compound  space group  system  method  remark  result
a bilayer of GaSe-type Ga2SeTe (Te-Ga-Ga-Se from the bottom) on GaSe-type Ga2SeTe (Se-Ga-Ga-Te from the bottom) in AbbA CbbC stacking  -  sites lettered from the bottom, anions in capitals  r2SCAN+rVV10  not checked against measurements  energy relative to AbbA BaaB stacking 10.09 meV per unit cell; interlayer spacing between the facing atomic planes 3.621 Å; interlayer shear mode of rigid layers 11.2 cm-1; interlayer breathing mode of rigid layers 21.3 cm-1
tetragonal SrTiO3  I4/mcm  Ru on Ti's site, charge 0, spin 1, about C1 symmetry, nucleus: Ti with 6 O at 1.87 to 2.04 Å, 3.92 Å from the atom with the most spin  HSE06 hybrid DFT  hardly checked against measurements for such a metal; some of the distortion may be the host's own  isotropic ⁴⁷Ti hyperfine coupling a 0.90 MHz; axial ⁴⁷Ti hyperfine coupling b (A∥ = a + 2b) -0.04 MHz
α-cristobalite SiO2(101) with 4.9 Q³ silanols/nm²  -  C atom (in C8H21HfN2; bonded to 2 H, N and C; C-N 1.45 Å, C-C 1.53 Å) of the adsorbed product of the step O-Hf(NEt2)3* → O-HfH(NEt2)2* + EtN=CHMe (earlier: Hf(NEt2)4 binds at O-H and loses NEt2 as HNEt2), coverage 0.61 per nm²  PBEsol ΔSCF on r2SCAN+rVV10 geometries  not checked against measurements; the product may have lower forms  core-level C 1s binding-energy shift (relative to C bonded to 2 H, N and C in gaseous Hf(NEt2)4, a mean over 8 such atoms) 0.53 eV
hydroxylated monoclinic ZrO2(-111) surface (4.5 bridging OH/nm²)  -  C atom (bonded to 3 H and Si; one of 3 alike) of intact adsorbed SiMe3(OEt), coverage 0.75 per nm²  PBEsol ΔSCF on r2SCAN+rVV10 geometries  its lab check passed, but had no case like this; a bond of the surface opens  core-level C 1s binding energy (from the vacuum level of the adsorbate-free surface, calibrated to one measured line) 289.52 eV
amorphous oxide of Ga and Zn in the atomic ratio 5:1  -  O atom (bonded to 3 Ga; 3.71 Å from the defect) at an O vacancy holding one H (charge +1; as H on metal; the missing O was bonded to 3 Ga; nearest metals Ga at 1.8 Å, Ga at 2.1 Å, Ga at 2.9 Å, Ga at 3.1 Å and Ga at 3.7 Å)  r2SCAN meta-GGA  not checked against measurements; a learned potential made the glass; includes a lasting rearrangement of the glass; without the cell's charged background, about 0.2 eV higher per unit of positive charge; with the core hole its sign may differ  initial-state O 1s binding-energy shift (relative to its element's mean in the defect-free film) -0.08 eV; initial-state O 1s binding-energy shift (relative to the same atom without the defect) -0.46 eV
second transition state in the aqueous cleavage of the Si-N bond of Si(OSiH3)3-NHSiH3 (a cluster model of silicon oxynitride) by HF2⁻ with NH4⁺  -  3 further explicit waters, etchant at 1 mol/L, its parts already together, associative path; at this point: H transfer  B3LYP-D4/C-PCM  -  Si-N distance (bond to the leaving group) 1.803 Å; magnitude of the imaginary frequency 964 cm-1
B1 magnesium oxide  -  Li_Mg–B_Mg pair, in its lowest form at each charge  HSE06 hybrid DFT  the supercell may bias an open shell's anisotropy; a charge isn't stable at this strain; not checked against measurements  transition level above the valence band top at +2% biaxial strain in the (001) plane in the most favourable orientation (0/-1) 6.323 eV
isolated system of one neutral rhenium atom and one neutral iridium atom  -  lowest electronic state found, head-on collision, by centre-of-mass energy  scalar-relativistic ωB97M-V  not checked against measurements  distance of closest approach (at 300 eV) 0.996 Å; distance of closest approach (at 1000 eV) 0.768 Å; distance of closest approach (at 3000 eV) 0.583 Å
Ge(111) with one H bonded to every outermost Ge atom  -  etch step (*Ge)3Ge(CH3) + HF(g) → (*Ge)2GeF(CH3) + *GeH (HF breaking the Ge-Ge back bond), 1.25 nm² cell  r2SCAN+rVV10  -  length of the new Ge-F bond in the product 1.78 Å; length of the new Ge-H bond in the product 1.53 Å
diamond cubic Si  Fd-3m  Pt on Si's site next to S on Si's site, charge -1, spin 1/2, about Cs symmetry, nucleus: S with 2 Si at 2.20 Å and 1 Pt at 2.40 Å, part of the defect, 2.4 Å from the atom with the most spin  DD-PBE0 on HSE06 geometries  this charge is never the stable one  quadrupole coupling eQVzz/h of ³³S 19.4 MHz; net spin on the atom (in its Voronoi cell) 0.021 electrons
β-silicon nitride  -  point defect As_N, 6h N site, charge -2, As relaxed off the site, no free-carrier scattering, averaged over directions  r2SCAN + T-matrix and Boltzmann transport  this method missed its lab check on dopants that give free carriers; the defect's scattering is probably a little low; may not be converged in the phonon mesh; rough, as it's largely extrapolated to long waves; this method makes the pure crystal's conductivity far too high  lattice thermal conductivity at 300 K (1e21 defects/cm³) 23.6 W/(m K)
amorphous oxide of In and Ga in the atomic ratio 1:1  -  O atom (of a hydroxyl; neighbours Ga at 1.99 Å (which has 5 O), In at 2.29 Å (6 O); H at 0.971 Å; 0.97 Å from the defect) at interstitial H (charge -1; as a hydroxyl; nearest metals Ga at 2.4 Å, In at 2.5 Å, In at 2.6 Å, Ga at 3.1 Å and In at 3.2 Å)  r2SCAN ΔSCF  a learned potential made the glass; metals trap two of the electrons, and in HSE06 such forms are almost never as stable as charge +1; includes a lasting rearrangement of the glass; without the cell's charged background, about 0.2 eV higher per unit of positive charge  core-level O 1s binding-energy shift (relative to its element's mean in the defect-free film) 0.65 eV
gas-phase ion-pair formation e⁻ + Co(CO)(NO)(PMe3) → Co(NO)(PMe3)⁻ + CO⁺ + e⁻  -  -  ωB97M-V//ωB97X-D3(BJ)  not checked against measurements; spin-contaminated; a structure keeps a stray imaginary mode  thermochemical threshold energy at 0 K 15.27 eV
Al2O3/Al0.25Ga0.75N(0001) with N_O near the interface  -  2.9 Å into the amorphous Al2O3 from interface 2, the N face, (000-1), of Al0.25Ga0.75N against Al2O3, at a site bonded to 3 Al  TASK  one site in one model; not converged with the cell's size; its depth differs with its charge; the same calculation in HSE06 missed its lab check  effective correlation energy U (charge +1) -1.42 eV
IGZO  No. 10  point defect W_Ga, Ga and Zn ordered in rows, charge +1, spin 1, about Cs symmetry, nucleus: O with 1 Ga at 1.92 Å, 1 W at 1.93 Å and 1 Zn at 2.04 Å, 1.93 Å from the atom with the most spin, mean of 2 alike  HSE06 hybrid DFT  -  principal ¹⁷O hyperfine value (smallest in size) 3.81 MHz; principal ¹⁷O hyperfine value (middle in size) 4.70 MHz; principal ¹⁷O hyperfine value (largest in size) -12.9 MHz; core-polarization part of the isotropic ¹⁷O hyperfine coupling 3.08 MHz
reaction Cu(hfac)(cod)(g) + 1/2 SiH(CH3)3(g) → Cu(s) + 1/2 Si(CH3)3(OC(CF3)(CHC(CF3)(O)))(g) + 1/2 Hhfac(g) + cod(g)  -  Hhfac: hexafluoroacetylacetone (enol), cod: 1,5-cyclooctadiene, hfac: hexafluoroacetylacetonate  optB88-vdW//rev-vdW-DF2  this method missed its lab check, putting depositions too far uphill  electronic reaction energy -0.22 eV; reaction free energy with each gas at 1 bar (200 °C) -0.68 eV; reaction free energy with each gas at 1 bar (300 °C) -0.77 eV; reaction free energy with each gas at 1 bar (400 °C) -0.87 eV